Compound  Symmetry  Case  Theory  Calculated band gap [eV]
MgBe3Ge4P8  C2, monoclinic  -2.25% (001) biaxial strain  r2SCAN  1.05